| formula | case | functional | result |
|---|---|---|---|
| gaseous AlI2⁻ | singlet, anion of: aluminium diiodide | ωB97X-D3(BJ) | center–ligand internuclear distance R(Al–I) 2.675 Å; angle subtended at Al by two I atoms 97 deg |
| transition state of the gas-phase ligand exchange TiI4 + Al(N(CH3)2)3 → Ti(N(CH3)2)I3 + Al(N(CH3)2)2I | singlet PES | ωB97X-D3(BJ) | r_Al–I (forming bond) 3.09 Å; MBO of the forming Al–I bond 0.20 |
| the product complex of the gas-phase ligand exchange SiH2I2 + Al(CH3)3 → SiH2ICH3 + Al(CH3)2I | singlet | ωB97X-D3(BJ) | aluminum–iodine distance for the bond that the reaction forms 2.52 Å; Mayer bond order of the Al–I bond formed in the reaction 0.98 |
| post-reaction complex for the gas-phase ligand metathesis SiH2I2 + AlH3 → SiH3I + AlH2I | 2S+1 = 1 | ωB97X-D3(BJ) | aluminum–iodine distance for the bond that the reaction forms 2.50 Å; Mayer bond order of the Al–I bond formed in the reaction 1.03 |
| gaseous AlI2 | name: aluminium diiodide | ωB97X-D3(BJ) | center–ligand internuclear distance R(Al–I) 2.462 Å; angle subtended at Al by two I atoms 118 deg |
| post-reaction complex for the gas-phase ligand metathesis MoI4 + AlH3 → MoHI3 + AlH2I | triplet electronic state | ωB97X-D3(BJ) | aluminum–iodine distance for the bond that the reaction forms 2.46 Å; Mayer bond order of the Al–I bond formed in the reaction 1.17 |
| reactant complex (RC) for the ligand-exchange reaction MoO2I2 + AlH3 → MoH(O)2I + AlH2I in the gas phase | 2S+1 = 1 | ωB97X-D3(BJ) | aluminum–iodine distance for the bond that the reaction forms 4.05 Å; Mayer bond order of the Al–I bond formed in the reaction 0.00 |